First-principles data

BiP3O9 in C222_1
functional: DFT (r2SCAN)
average LO phonon energy: 48 meV